DFT results

Crystal	Space group	Theory	Bulk modulus K [GPa]
chalcopyrite CuBSe2	-	r2SCAN meta-GGA	98
cubic Ca6Si2ON	No. 225	r2SCAN meta-GGA	64